- amorphous Ga-Zn oxide (Ga:Zn = 1:5), O atom (bonded to 1 Ga and 2 Zn; 2.86 Å from the defect) at interstitial H (charge -1; as H on metal; nearest metals Zn at 1.7 Å, Zn at 1.7 Å, Ga at 2.9 Å, Zn at 3.2 Å and Zn at 3.2 Å): r²SCAN (remark: such values missed their lab check; a learned potential made the glass; usually not the lowest form at this charge) C_Q (e²qQ/h) of ¹⁷O 4.63 MHz, electric field gradient asymmetry parameter 0.32
- amorphous oxide with a metal composition of In:Ga:Zn = 3:2:1, O atom (bonded to 2 Ga and 1 Zn; 2.64 Å from the defect) at an O vacancy holding one H (charge +1; as H on metal; the missing O was bonded to 1 Ga and 3 Zn; nearest metals Ga at 1.8 Å, Zn at 2.1 Å, Zn at 2.4 Å, Zn at 2.5 Å and In at 3.2 Å): r²SCAN (remark: such values missed their lab check; a learned potential made the glass) C_Q (e²qQ/h) of ¹⁷O 5.29 MHz, electric field gradient asymmetry parameter 0.71
- amorphous ternary oxide containing indium and zinc in a mole ratio of 1 to 5, O atom (bonded to 2 In and 2 Zn; 3.03 Å from the defect) at an O vacancy (charge +2; the missing O was bonded to 4 Zn; nearest metals Zn at 2.2 Å, Zn at 2.2 Å, Zn at 2.3 Å, Zn at 2.6 Å and In at 2.9 Å): HSE06 on r2SCAN geometries (remark: such values missed their lab check; a learned potential made the glass) C_Q (e²qQ/h) of ¹⁷O -1.28 MHz
- amorphous ternary oxide containing indium and zinc in a mole ratio of 2 to 1, O atom (bonded to 4 In; 3.10 Å from the defect) at an O vacancy (charge +2; the missing O was bonded to 2 In and 2 Zn; nearest metals Zn at 2.0 Å, In at 2.2 Å, Zn at 2.3 Å, In at 2.4 Å and In at 3.6 Å): r²SCAN (remark: such values missed their lab check; a learned potential made the glass; includes a lasting rearrangement of the glass) C_Q (e²qQ/h) of ¹⁷O 3.95 MHz, electric field gradient asymmetry parameter 0.56
- amorphous Ga2O3, O atom (bonded to 3 Ga; 3.79 Å from the defect) at an O vacancy holding one H (charge +1; as H on metal; the missing O was bonded to 3 Ga; nearest metals Ga at 1.6 Å, Ga at 2.8 Å, Ga at 3.0 Å, Ga at 3.1 Å and Ga at 3.3 Å): HSE06 on r2SCAN geometries (remark: such values missed their lab check; a learned potential made the glass) C_Q (e²qQ/h) of ¹⁷O 3.97 MHz
- amorphous In-Ga oxide (In:Ga = 1:5), O atom (bonded to 3 Ga; 2.85 Å from the defect) at an O vacancy with one H 2.8 Å away (charge -1; as H on metal; the missing O was bonded to 3 Ga; the metals nearest to the vacant site are Ga at 1.5 Å, Ga at 1.7 Å, Ga at 2.2 Å, Ga at 3.2 Å and Ga at 3.3 Å): LAK on r2SCAN geometries (remark: such values missed their lab check; a learned potential made the glass; metals trap two of the electrons, and in HSE06 such forms are almost never as stable as charge +1) C_Q (e²qQ/h) of ¹⁷O 2.98 MHz
- amorphous In-Zn oxide (In:Zn = 1:3), O atom (bonded to 1 In and 3 Zn; 3.80 Å from the defect) at an O vacancy (charge 0; the missing O was bonded to 3 In and 1 Zn; nearest metals In at 1.8 Å, In at 2.0 Å, Zn at 2.5 Å, In at 2.7 Å and In at 3.5 Å): HSE06 on r2SCAN geometries (remark: such values missed their lab check; a learned potential made the glass; it may ionize in a larger cell) C_Q (e²qQ/h) of ¹⁷O 3.82 MHz
- amorphous ternary oxide containing gallium and zinc in a mole ratio of 5 to 1, O atom (bonded to 2 Ga and 1 Zn; 3.19 Å from the defect) at an O vacancy with one H 2.9 Å away (charge -1; as H on metal; the missing O was bonded to 3 Ga; the metals nearest to the vacant site are Ga at 1.5 Å, Ga at 1.6 Å, Ga at 2.1 Å, Ga at 3.1 Å and Ga at 3.5 Å): LAK on r2SCAN geometries (remark: such values missed their lab check; a learned potential made the glass; metals trap two of the electrons) C_Q (e²qQ/h) of ¹⁷O 4.42 MHz
- amorphous ternary oxide containing indium and zinc in a mole ratio of 1 to 2, O atom (bonded to 1 In and 3 Zn; 2.44 Å from the defect) at interstitial H (charge +1; as a hydroxyl; nearest metals Zn at 2.3 Å, Zn at 2.5 Å, Zn at 2.5 Å, In at 2.6 Å and Zn at 2.7 Å): r²SCAN (remark: such values missed their lab check; a learned potential made the glass) C_Q (e²qQ/h) of ¹⁷O 3.71 MHz, electric field gradient asymmetry parameter 0.23
- amorphous In-Ga oxide (In:Ga = 1:2), O atom (bonded to 1 In and 2 Ga; 3.27 Å from the defect) at interstitial H (charge -1; as a hydroxyl; nearest metals Ga at 2.3 Å, Ga at 2.4 Å, Ga at 2.6 Å, Ga at 3.0 Å and In at 3.3 Å): LAK on r2SCAN geometries (remark: such values missed their lab check; a learned potential made the glass; metals trap two of the electrons, and in HSE06 such forms are almost never as stable as charge +1) C_Q (e²qQ/h) of ¹⁷O 3.81 MHz
- amorphous In-Ga-Zn oxide (In:Ga:Zn = 1:4:1), O atom (bonded to 1 In and 2 Ga; to 2 Ga and 1 Zn without the defect; 2.50 Å from the defect) at an O vacancy holding one H (charge +1; as H on metal; the missing O was bonded to 1 In and 2 Ga; nearest metals Ga at 2.0 Å, In at 2.1 Å, Ga at 2.2 Å, Ga at 3.1 Å and In at 3.6 Å): LAK on r2SCAN geometries (remark: such values missed their lab check; a learned potential made the glass) C_Q (e²qQ/h) of ¹⁷O -4.04 MHz
- glassy InGaZnO4, O atom (bonded to 2 In and 1 Ga; 2.98 Å from the defect) at an O vacancy with one H 2.6 Å away (charge -1; as H on metal; the missing O was bonded to 1 In, 1 Ga and 1 Zn; the metals nearest to the vacant site are In at 1.5 Å, Ga at 1.6 Å, Ga at 2.6 Å, Ga at 3.5 Å and Ga at 3.6 Å): HSE06 on r2SCAN geometries (remark: such values missed their lab check; a learned potential made the glass; the structure isn't a minimum in HSE06; metals trap two of the electrons, and in HSE06 such forms are almost never as stable as charge +1) C_Q (e²qQ/h) of ¹⁷O 5.93 MHz
- amorphous oxide with a metal composition of In:Ga:Zn = 3:1:1, O atom (bonded to 3 In and 1 Zn; 2.71 Å from the defect) at an O vacancy (charge 0; the missing O was bonded to 4 In; nearest metals In at 1.9 Å, In at 2.3 Å, In at 2.6 Å, In at 2.6 Å and In at 2.8 Å): HSE06 on r2SCAN geometries (remark: such values missed their lab check; a learned potential made the glass; it may ionize in a larger cell) C_Q (e²qQ/h) of ¹⁷O 2.94 MHz
- glassy In2O3, O atom (bonded to 3 In; 3.31 Å from the defect) at interstitial H (charge -1; as a hydroxyl; nearest metals In at 2.5 Å, In at 2.6 Å, In at 2.7 Å, In at 2.9 Å and In at 3.0 Å): LAK on r2SCAN geometries (remark: such values missed their lab check; a learned potential made the glass; it may ionize in a larger cell; metals trap two of the electrons, and in HSE06 such forms are almost never as stable as charge +1) C_Q (e²qQ/h) of ¹⁷O 3.58 MHz
- amorphous ternary oxide containing indium and gallium in a mole ratio of 3 to 1, O atom (bonded to 4 In at 2.06 to 2.26 Å), defect-free, quenched sample 7: r2SCAN with semicore states (remark: such values missed their lab check; a learned potential made the glass) C_Q (e²qQ/h) of ¹⁷O 2.40 MHz
- amorphous ternary oxide containing indium and gallium in a mole ratio of 1 to 1, O atom (bonded to 2 In and 2 Ga; 2.85 Å from the defect) at an O vacancy (charge 0; the missing O was bonded to 3 In and 1 Ga; nearest metals Ga at 1.5 Å, In at 2.0 Å, In at 2.4 Å, In at 2.5 Å and Ga at 3.5 Å): LAK on r2SCAN geometries (remark: such values missed their lab check; a learned potential made the glass) C_Q (e²qQ/h) of ¹⁷O -3.04 MHz
- amorphous oxide with a metal composition of In:Ga:Zn = 1:1:4, O atom (bonded to 1 In and 3 Zn; 4.00 Å from the defect) at interstitial H (charge -1; as H on metal; nearest metals Zn at 1.7 Å, In at 2.0 Å, Zn at 2.8 Å, In at 3.3 Å and Zn at 3.4 Å): HSE06 on r2SCAN geometries (remark: such values missed their lab check; a learned potential made the glass; usually not the lowest form at this charge) C_Q (e²qQ/h) of ¹⁷O -3.07 MHz
- amorphous Ga-Zn oxide (Ga:Zn = 2:1), O atom (neighbours Ga at 1.97 Å (which has 4 O), Zn at 1.97 Å (4 O), Zn at 2.10 Å (4 O), Zn at 2.11 Å (4 O); 3.89 Å from the defect) at an O vacancy (charge 0; the missing O was bonded to 3 Ga; nearest metals Ga at 1.6 Å, Ga at 1.7 Å, Zn at 3.4 Å, Zn at 3.4 Å and Ga at 3.5 Å): r²SCAN (remark: such values missed their lab check; a learned potential made the glass; includes a lasting rearrangement of the glass; the sign means little, as η is near 1) C_Q (e²qQ/h) of ¹⁷O 3.52 MHz, electric field gradient asymmetry parameter 0.95
- amorphous oxide with a metal composition of In:Ga:Zn = 1:3:6, O atom (of a hydroxyl; neighbours Zn at 1.94 Å (which has 4 O), Zn at 1.99 Å (5 O), Zn at 2.07 Å (5 O); H at 0.991 Å; 0.99 Å from the defect) at interstitial H (charge +1; as a hydroxyl; nearest metals Zn at 2.3 Å, Zn at 2.4 Å, Zn at 2.5 Å, Ga at 2.8 Å and Zn at 2.8 Å): LAK on r2SCAN geometries (remark: such values missed their lab check; a learned potential made the glass) C_Q (e²qQ/h) of ¹⁷O -5.00 MHz, electric field gradient asymmetry parameter 0.28
- amorphous ternary oxide containing indium and gallium in a mole ratio of 2 to 1, O atom (bonded to 3 In and 1 Ga; 2.74 Å from the defect) at an O vacancy (charge 0; the missing O was bonded to 3 In and 1 Ga; nearest metals In at 2.0 Å, In at 2.1 Å, In at 2.1 Å, Ga at 2.3 Å and Ga at 4.0 Å): LAK on r2SCAN geometries (remark: such values missed their lab check; a learned potential made the glass; it may ionize in a larger cell) C_Q (e²qQ/h) of ¹⁷O 2.55 MHz
- amorphous oxide with a metal composition of In:Ga:Zn = 2:1:3, O atom (bonded to 3 Zn; to 4 Zn without the defect; 1.66 Å from the defect) at interstitial H (charge -1; as a hydroxyl; nearest metals Zn at 2.3 Å, Zn at 2.3 Å, Zn at 2.5 Å, Zn at 2.6 Å and Zn at 2.8 Å): r²SCAN (remark: such values missed their lab check; a learned potential made the glass; metals trap two of the electrons, and in HSE06 such forms are almost never as stable as charge +1; includes a lasting rearrangement of the glass) C_Q (e²qQ/h) of ¹⁷O 3.67 MHz, electric field gradient asymmetry parameter 0.05
- amorphous ternary oxide containing gallium and zinc in a mole ratio of 1 to 1, O atom (neighbours Ga at 1.81 Å (which has 4 O), Zn at 1.98 Å (4 O), Zn at 2.01 Å (4 O); 3.98 Å from the defect) at interstitial H (charge -1; as H on metal; nearest metals Zn at 1.6 Å, Zn at 2.0 Å, Zn at 3.2 Å, Ga at 3.2 Å and Zn at 3.5 Å): r²SCAN (remark: such values missed their lab check; a learned potential made the glass; usually not the lowest form at this charge; the sign means little, as η is near 1) C_Q (e²qQ/h) of ¹⁷O -5.49 MHz, electric field gradient asymmetry parameter 0.93
- amorphous In-Ga-Zn oxide (In:Ga:Zn = 4:1:1), O atom (bonded to 3 In; 2.85 Å from the defect) at an O vacancy holding one H (charge -1; as H on metal; the missing O was bonded to 4 In; nearest metals In at 1.6 Å, In at 2.0 Å, In at 2.3 Å, In at 2.7 Å and In at 3.8 Å): LAK on r2SCAN geometries (remark: such values missed their lab check; a learned potential made the glass; it may ionize in a larger cell; metals trap two of the electrons, and in HSE06 such forms are almost never as stable as charge +1) C_Q (e²qQ/h) of ¹⁷O 4.15 MHz
- amorphous oxide with a metal composition of In:Ga:Zn = 2:3:1, O atom (bonded to 1 In, 2 Ga and 1 Zn at 1.87 to 2.32 Å), defect-free, quenched sample 3: LAK on r2SCAN geometries (remark: such values missed their lab check; a learned potential made the glass) C_Q (e²qQ/h) of ¹⁷O 2.43 MHz